Computed values

Task: estimate the AM05 result for V4Hf2C5 [R-3m, #166].
Answer: density of states within about 0.4 eV of the Fermi energy 0.492 states/eV per atom

Q: What does PBE+D3(BJ) give for ordered W0.5Mo0.5Te2 [Pm, #6] (-2% (001) biaxial strain)?
A: The density of states within about 0.4 eV of the Fermi energy is 0.314 states/eV per atom, the elastic strain energy is 8.262 meV per atom and the direction-averaged in-plane stress σ_ip (positive for tension) is -2.776 GPa.

Task: estimate the GGA-PBEsol result for Hf3WFe8 [P3m1, #156].
Answer: density of states within about 0.4 eV of the Fermi energy 1.176 states/eV per atom, spin polarisation in the vicinity of the Fermi level -4.29 % and largest local spin magnetic moment μ_spin 1.657 Bohr magnetons

Task: estimate the RPBE result for WTiO4 [Pnc2, #30].
Answer: density of states within about 0.4 eV of the Fermi energy 0.683 states/eV per atom

Task: estimate the rSCAN result for Hf3CN2 [C2/m] (C2/m order with 44% unlike pairs).
Answer: density of states within about 0.4 eV of the Fermi energy 0.236 states/eV per atom

In the lab, Fe3O4 (Fd-3m) shows an ordered moment of 3.82 μB (single crystal, for Fe, 298 K, A (tetrahedral) site, 1.2% Ti, room temperature uncertain).
Q: What does GGA-PBE give for cubic triiron tetraoxide (remark: not the ground state)?
A: The density of states within about 0.4 eV of the Fermi energy is 0.900 states/eV per atom, the spin polarisation in the vicinity of the Fermi level is -34.64 % and the largest local spin magnetic moment μ_spin is 3.699 Bohr magnetons.

Q: What does GGA-PBE give for Pt8Ge3Si5 [Pm] (-1% uniaxial strain along [100])?
A: The density of states within about 0.4 eV of the Fermi energy is 0.290 states/eV per atom, the elastic strain energy is 0.787 meV per atom and the uniaxial tensile stress (negative in compression) is -1.716 GPa.

Q: What does r²SCAN+rVV10 give for Ba2MnHgS4 [P4/mmm, #123] (in the ferromagnetic phase)?
A: The density of states within about 0.4 eV of the Fermi energy is 0.181 states/eV per atom, the spin polarisation in the vicinity of the Fermi level is -45.73 % and the largest local spin magnetic moment μ_spin is 4.104 Bohr magnetons.

Q: What does SCAN give for Ta2ZrCN2 [Cm, #8]?
A: The density of states within about 0.4 eV of the Fermi energy is 0.385 states/eV per atom.

Task: estimate the WC result for La3TiAl2O9 [Cmmm, #65] (+0.8% (001) biaxial strain).
Answer: density of states within about 0.4 eV of the Fermi energy 0.244 states/eV per atom, spin polarisation in the vicinity of the Fermi level 43.24 % and largest local spin magnetic moment μ_spin 0.653 Bohr magnetons

Task: estimate the LDA result for copper cobalt tin selenide (Cu2CoSnSe4) [Fmm2, #42].
Answer: density of states within about 0.4 eV of the Fermi energy 0.603 states/eV per atom and largest local spin magnetic moment μ_spin 1.263 Bohr magnetons

Task: estimate the vdW-DF-cx result for La2IrIn8 [P4/mmm, #123].
Answer: density of states within about 0.4 eV of the Fermi energy 0.399 states/eV per atom

Task: estimate the LDA result for TaAl5C4Si2 [P-3m1, #164].
Answer: density of states within about 0.4 eV of the Fermi energy 0.246 states/eV per atom

Task: estimate the r²SCAN+rVV10 result for B3N2P [P-6m2, #187].
Answer: density of states within about 0.4 eV of the Fermi energy 0.179 states/eV per atom

Task: estimate the PBE+D3 result for Si5GeP8 [Pm].
Answer: density of states within about 0.4 eV of the Fermi energy 0.131 states/eV per atom

Task: estimate the LDA result for Ir5Co3Al8 [Amm2, #38] (+1% (100) biaxial strain).
Answer: density of states within about 0.4 eV of the Fermi energy 0.309 states/eV per atom, elastic strain energy 2.907 meV per atom and direction-averaged in-plane stress σ_ip (positive for tension) 3.764 GPa

Task: estimate the GGA-PBE result for Fe6SnPb2Si3 [P3m1].
Answer: density of states within about 0.4 eV of the Fermi energy 0.997 states/eV per atom, spin polarisation in the vicinity of the Fermi level -49.12 % and largest local spin magnetic moment μ_spin 1.350 Bohr magnetons

Task: estimate the rev-vdW-DF2 result for HfMoTe4 [Pmn21, #31].
Answer: density of states within about 0.4 eV of the Fermi energy 0.622 states/eV per atom

Q: What does GGA-PBE give for Pt2NiAg2Cu7 [Pmmm] (-3.6% biaxial strain in the (001) plane)?
A: The density of states within about 0.4 eV of the Fermi energy is 0.447 states/eV per atom, the elastic strain energy is 16.85 meV per atom and the direction-averaged in-plane stress σ_ip (positive for tension) is -6.066 GPa.

Task: estimate the GGA-PBEsol result for Ti5Si3C [P63/mcm] (+1% biaxial strain in the (0001) plane).
Answer: density of states within about 0.4 eV of the Fermi energy 0.576 states/eV per atom, elastic strain energy 3.098 meV per atom and direction-averaged in-plane stress σ_ip (positive for tension) 3.842 GPa

Q: What does LDA give for LuFe4P12 [Im-3, #204] (remark: doubtful)?
A: The density of states within about 0.4 eV of the Fermi energy is 0.268 states/eV per atom.

Q: What does GGA-PBEsol give for Hf5ZrN6 [P-6m2, #187] (-2% (0001) biaxial strain)?
A: The density of states within about 0.4 eV of the Fermi energy is 0.266 states/eV per atom, the elastic strain energy is 20.22 meV per atom and the direction-averaged in-plane stress σ_ip (positive for tension) is -13.69 GPa.

Task: estimate the GGA-PBEsol result for YMn3Nb3Ge6 [P6mm] (-1.6% biaxial strain in the (0001) plane).
Answer: density of states within about 0.4 eV of the Fermi energy 0.502 states/eV per atom, spin polarisation in the vicinity of the Fermi level 14.58 %, largest local spin magnetic moment μ_spin 1.983 Bohr magnetons, elastic strain energy 7.823 meV per atom and direction-averaged in-plane stress σ_ip (positive for tension) -5.027 GPa

Q: What does GGA-PBE give for In2AlP3 [P-3m1] (P-3m1 order with 17% unlike pairs)?
A: The density of states within about 0.4 eV of the Fermi energy is 0.400 states/eV per atom and the energy relative to the P-3m1 ordering with 33% unlike pairs is 4.746 meV per atom.